| Formula | Case | Functional | Remark | Ru 3d5/2 BE (vs. EF, one-point calibration to experiment) [eV] | Ru 3d5/2 CLS relative to the substrate component [eV] | ΔBE_initial(Ru 3d5/2) vs. substrate peak [eV] | Final-state term of ΔEB(Ru 3d5/2) relative to the substrate peak [eV] |
|---|---|---|---|---|---|---|---|
| (0001) face of ruthenium with 25% of its hcp hollows filled by oxygen in a 2×2 superstructure | surface Ru atom (bonded to 9 Ru, and to I and Hf of the adsorbate; 1.1 Å below the adsorbate-free surface's top heavy atom; one of 2 alike) beside intact adsorbed HfI4, coverage 0.99 per nm² | r2SCAN ΔSCF on r2SCAN+rVV10 geometries | its lab check passed, but had no case like this; partly dissociated, with a bond stretched by over 18%; a bond of the surface opens | 279.71 | -0.28 | -0.25 | -0.03 |